Computed values

| Formula | Case | Method | Remark | log10 of the reactive uptake coefficient at 300 °C, excluding site blocking by the layer |
|---|---|---|---|---|
| CH3OH* dissociating into CH3O* and H* on Mo (110) precovered with 1.1 methylbenzene per square nanometre | supercell area of 1.75 nm² | harmonic transition-state theory on optB88-vdW//rev-vdW-DF2 | the same calculation in rev-vdW-DF2 missed its lab check on clean surfaces' barriers; any barrier to entering the layer is left out | 0.0 |
| HCOOH* dissociation to COOH* + H* on PF3/Rh(111) with 3.0 PF3 species/nm² | supercell area of 1.01 nm² | harmonic transition-state theory on r2SCAN+rVV10//rev-vdW-DF2 | the same calculation in rev-vdW-DF2 missed its lab check on clean surfaces' barriers; any barrier to entering the layer is left out; the slab's lower magnetic state isn't used | 0.0 |